Computed values

crystal & theory & remark & log10 of the desorption rate constant in s⁻¹ (200 °C) & log10 of the desorption rate constant in s⁻¹ (300 °C) & log10 of the desorption rate constant in s⁻¹ (400 °C) \\
\hline
Al(N(CH3)2)2(CH3) adsorbed on Al-terminated D023-ZrAl3(110) & detailed balance with unit sticking on rev-vdW-DF2 & this method missed its lab check on binding energies & -8.7 & -3.6 & -0.1 \\
CH4 adsorbed on Al/Cu-terminated η2-CuAl(001) (axes b < c < a) & detailed balance with unit sticking on r2SCAN+rVV10//rev-vdW-DF2 & the same calculation in rev-vdW-DF2 missed its lab check on binding energies & 11.0 & 11.1 & 11.1 \\
CH3CH(CH3)NH2 surface species on a Ni2Al3(10-11) slab with aluminum termination & detailed balance with unit sticking on optB88-vdW//rev-vdW-DF2 & the same calculation in rev-vdW-DF2 missed its lab check on binding energies & 3.0 & 5.4 & 7.0 \\
Al(CH3CH(CH2)CH3)2Cl adsorbed on Al-terminated NiAl(100) & detailed balance with unit sticking on RPBE//rev-vdW-DF2 & the same calculation in rev-vdW-DF2 missed its lab check on binding energies & 10.9 & 12.2 & 13.1 \\